{"formula": "Y₃PdZn₂", "sg": "P4/mmm", "xc": "HSE06", "remark": "doubtful: it includes the strain energy of another functional's geometry", "energy of formation [eV/atom]": -0.61}
{"formula": "(1 1 0) Fe₂Ni₅ surface", "sg": "C2/c", "case": "8.0 Å thick", "xc": "HSE06", "theoretical band gap [eV]": 0.00}
{"formula": "Sc₂Zr₃Zn₂", "sg": "R3m", "case": "neutral antisite Zr on the Sc sublattice (Zr_Sc) (6-fold site), supercell of 28 atoms", "xc": "PBEsol", "density of states within about 0.4 eV of the Fermi level [states/eV per atom]": 0.786}
{"formula": "NbSe", "sg": "P-6m2", "xc": "SevenNet-l3i5 (machine-learned potential)", "bulk modulus [GPa]": 137}
{"formula": "La₈Zn", "sg": "I4/mmm", "xc": "r2SCAN", "energy of formation [eV/atom]": 0.00}
{"formula": "(0 1 0) AgSbTe₂ surface", "sg": "C2/m", "case": "4.3 Å thick", "xc": "HSE06", "electron affinity [eV]": 3.47}
{"formula": "Ag₂TlAlS₄", "sg": "I-4", "case": "Pb on the Ag site (Pb_Ag) (site 1 of 2), on 1 of 8 sublattice sites", "xc": "HSE06", "theoretical gap between filled and empty levels [eV]": 0.000}
{"formula": "TiW₂Al₅", "sg": "P4/mmm", "case": "neutral vacancy on the Ti sublattice (V_Ti), 32-atom supercell, elemental reference states", "xc": "r2SCAN", "defect formation energy [eV]": 1.48}
{"formula": "arsenopyrite-type IrN₂", "case": "Si on the Ir site (Si_Ir), on 1 of 12 sublattice sites", "xc": "HSE06", "theoretical widest gap near the Fermi level [eV]": 0.572, "theoretical gap between filled and empty levels [eV]": 0.000}
{"formula": "(11-20) Pd₂Ni₂AgIn₅ surface", "sg": "P3m1", "case": "4.4 Å thick", "xc": "HSE06", "remark": "doubtful: it includes the strain energy of another functional's geometry", "surface energy [J/m2]": 0.94}
{"formula": "(1 0 0) CoAg₃Cu₂ surface", "sg": "C2/m", "case": "12.3 Å thick", "xc": "HSE06", "density of states within about 0.2 eV of the Fermi level [states/eV per atom]": 0.230, "spin polarisation near the Fermi level [%]": -6.04, "largest spin moment on one atom [μB]": 2.000}
{"formula": "L12 CrPt3", "sg": "Pm-3m", "case": "(111) surface, 8.9 Å film", "xc": "HSE06", "theoretical band gap [eV]": 0.00}
{"formula": "TiS₂", "sg": "C2/m", "case": "2D sheet, 2-layer slab", "xc": "r2SCAN+D3(BJ)", "cleavage energy [J/m2]": 0.45}
{"formula": "VPt₃S₂Se₆", "sg": "Pm", "case": "2D sheet, 1-layer", "xc": "r2SCAN+D3(BJ)", "ionization energy [eV]": 5.51}
{"formula": "Hf5Ge4", "sg": "P63/mcm", "case": "neutral Ge vacancy (8-fold site), 36-atom cell, Ge-rich", "xc": "N12", "defect formation energy [eV]": 1.22}
{"formula": "Ti₃NbCo₄Cu₂", "sg": "Amm2", "xc": "PET-OMat-S (machine-learned potential)", "remark": "doubtful: the cell and its end members may not have kept one structure", "energy of mixing from Ti2Co2Cu and Nb2Co2Cu in the P4/mbm structure [meV/atom]": 3.710}
{"formula": "Cu₃N", "sg": "Pm-3m", "case": "Ti on the Cu site (Ti_Cu), on 1 of 24 sublattice sites", "xc": "PBEsol", "remark": "doubtful: the cell isn't fully relaxed", "theoretical gap between filled and empty levels [eV]": 0.000}
{"formula": "Pb₂HgO₂Cl₂", "sg": "C2/m", "xc": "r2SCAN", "volume [Å³/atom]": 22.3}
{"formula": "TaPd₂Au", "sg": "Fmmm", "xc": "PBEsol+DMFT", "largest lasting moment of a d shell in the paramagnet [μB]": 0.000, "largest instantaneous moment of a d shell [μB]": 0.769, "mass enhancement of the quasiparticles": 1.010}
{"formula": "MgLaPt", "sg": "P31m", "xc": "r2SCAN", "lattice constant a [Å]": 7.657, "lattice constant c [Å]": 4.172}
{"formula": "TiNi₄Cu", "sg": "F-43m", "case": "Mo on the Ti site (Mo_Ti), on 1 of 4 sublattice sites", "xc": "PBEsol", "density of states within about 0.4 eV of the Fermi level [states/eV per atom]": 0.778}
{"formula": "Ba₂PdZn₃Ga₄", "sg": "P-4m2", "case": "neutral vacancy on the Ba sublattice (V_Ba), 30-atom supercell, elemental reference states", "xc": "PBEsol", "defect formation energy [eV]": 3.25}
{"formula": "Ta₆RhPt₅", "sg": "Immm", "case": "neutral vacancy on the Ta sublattice (V_Ta) (next to 7 Pt, 1 Rh and 4 Ta), supercell of 36 atoms", "xc": "HSE06", "density of states within about 0.4 eV of the Fermi level [states/eV per atom]": 0.505}
{"formula": "(0 0 1) Sc₄AsSe₄ surface", "sg": "I4/m", "case": "5.4 Å thick", "xc": "r2SCAN", "mean distance to the nearest neighbour [Å]": 2.649, "distance between the film's outermost nuclei [Å]": 3.254, "shortest distance between two atoms [Å]": 2.647}